DFT results

Crystal & Space group & System & Method & Remark & Result \\
\hline
InGaS2 & - & sheet & HSE06@PBE & - & computed energy band gap 2.83 eV \\
Sn2GeSiO8 & Pm, no. 6 & - & r²SCAN & doubtful: it includes the strain energy of another functional's geometry & formation energy per atom -2.04 eV per atom \\
Sb2Se2Te & - & freestanding sheet, 180°-twisted bilayer, Se-on-Se stacking & r²SCAN+D3(BJ) & - & E_vac − E_CBM 4.58 eV \\
LiSc intermetallic & P4/nmm, no. 129 & (2+2) SL & LAK & - & DOS near E_F (about ±0.4 eV) 1.145 states/eV per atom \\
MoTe2 (molybdenum telluride) & - & freestanding sheet, two monolayers stacked with a 180° twist, tellurium over hollow sites & rev-vdW-DF2 & - & E_vac − E_CBM 4.04 eV \\
In3AlPNSb2 & Pmm2, no. 25 & (1+1) SL & PET-OMAD-S (machine-learned potential) & - & cell volume per atom 24.6 Å³/atom \\
paraelectric LiTaO3 & - & - & PBEsol & doubtful & electron effective mass m* 0.62 m0 \\
Sr2ZrTiO6 (strontium zirconium titanium oxide) & P4/mmm, no. 123 & (2+2) SL & PW91 & doubtful & harmonic mean of the directional hole effective masses 1.397 m0 \\
WMoCo3Ni3 & P-6m2 & 1 + 1 superlattice & PBE & - & cell volume per atom 11.7 Å³/atom \\
InGaNAs & Pm, no. 6 & (1+1) SL & LAK & - & DOS near E_F (about ±0.4 eV) 0.128 states/eV per atom \\
Bi2Se2Te & - & freestanding sheet, parallel bilayer, Se-on-Bi stacking & PBE0@PBE & - & computed minimum vertical band gap 1.904 eV \\
RbAu3PBr & P3m1 & - & PBE & - & formation energy per atom -0.36 eV per atom \\